- Ta2Nb2TeSe7, free-standing 2D crystal: HSE06 (remark: doubtful: this k-mesh is coarse for a metal) work function Φ 4.76 eV
- SrAgAs(11-20) slab (P63/mmc), 8.9 Å film: PET-OMat-S+D3(BJ) (machine-learned potential) E_surf 1.08 J m-2
- A15 Ta3Au: PET-MAD-S 1.6 (machine-learned potential) formation energy -0.04 eV per atom
- AlB2-type zirconium boride(11-20) slab, 6.3 Å film: PBEsol average DOS within approximately ±0.2 eV of the Fermi level 0.394 states/eV per atom
- ordered RuGe0.5Si0.5 (P21): PBEsol length of lattice vector a 4.752 Å, unit-cell parameter b 4.761 Å, unit-cell parameter c 4.768 Å, ρ 9.326 g/cm3, ⟨d_NN⟩ 2.409 Å, angle between the a and c axes of the conventional cell 90.95 deg
- TiSnS4 (P3m1), V substituting for Sn, 1 in 4: PBE+D3(BJ) (remark: doubtful) total spin moment per cell 0.985 μ_B
- Cd4Te3Se (P-43m), neutral Cd vacancy, 32-atom cell, from the pure elements: vdW-DF-C09 (remark: doubtful: it includes the strain energy of another functional's geometry) formation enthalpy 1.94 eV
- zinc-blende Sn0.5Ge0.5: PBEsol average DOS within approximately ±0.4 eV of the Fermi level 0.058 states/eV per atom